When the V_Zn-Mg_Zn associate in wurtzite zinc oxide (charge -1, spin 1/2, about Cs symmetry, nucleus: Zn with 4 O at 1.93 to 2.00 Å, 2.0 Å from the atom with the most spin, mean of 2 alike) is calculated with PBEsol on HSE06 geometries, the ⁶⁷Zn quadrupolar coupling constant CQ is 12.4 MHz and the Voronoi spin population of the atom is 0.011 electrons.